Simulation summary

[r²SCAN] Fe3Mn2Sb4 in C2/m, No. 12: bulk elastic modulus = 47 GPa
[r²SCAN] Ir2SnO6 in Pmma, No. 51: bulk elastic modulus = 260 GPa
[r²SCAN] TiZrSi3Se in Cmcm, No. 63: bulk elastic modulus = 76 GPa
[r2SCAN+rVV10] BeSrSi2S6 in I4/mcm, No. 140: bulk elastic modulus = 38 GPa
[r²SCAN] CoFe3As8 in P2/m, No. 10: bulk elastic modulus = 130 GPa
[r²SCAN] In2Pt6Ti in P-3m1, No. 164: bulk elastic modulus = 182 GPa
[r²SCAN] ThCoN in P42/mmc, No. 131: bulk elastic modulus = 164 GPa
[r2SCAN+rVV10] Sn2Ir4BaSb10 in C2/m, No. 12: bulk elastic modulus = 109 GPa
[r²SCAN] CuIrNi4TaTe2 in C2/m, No. 12: bulk elastic modulus = 115 GPa
[r²SCAN] Sc2SeS2 in Immm: bulk elastic modulus = 61 GPa
[r²SCAN] Sc7C2O6 in Fm-3m, No. 225: bulk elastic modulus = 168 GPa
[r²SCAN] dirhodium trioxide(II): bulk elastic modulus = 263 GPa
[r²SCAN] Zn5O4F2 in Pnnm, No. 58: bulk elastic modulus = 143 GPa
[r²SCAN] Cu5Si (pentacopper silicide) in C2/m, No. 12: bulk elastic modulus = 164 GPa
[r²SCAN] GaAsSe in Pnma, No. 62: bulk elastic modulus = 19 GPa
[r²SCAN] Y2La4O9 in P21/c, No. 14: bulk elastic modulus = 133 GPa
[r²SCAN] Na5SiO3N in P21/m: bulk elastic modulus = 53 GPa
[r²SCAN] Pa4PmNd3O16 in P-4m2, No. 115: bulk elastic modulus = 204 GPa
[r²SCAN] Fe4GeAs3Te4 in P1, No. 1: bulk elastic modulus = 109 GPa
[r²SCAN] Al3MoVSi in C2, No. 5: bulk elastic modulus = 144 GPa
[r2SCAN+rVV10] RaCl2 in Pnma: bulk elastic modulus = 34 GPa
[r²SCAN] Li17Zr9N18 in P3m1: bulk elastic modulus = 143 GPa
[r2SCAN+rVV10] RbBr (rubidium bromide) in Cmcm, No. 63: bulk elastic modulus = 17 GPa; vs lab value: RbBr (NaCl structure, Fm-3m): bulk modulus = 13 GPa (298 K, adiabatic)
[PBEsol] LaYO2 in R-3m: bulk elastic modulus = 102 GPa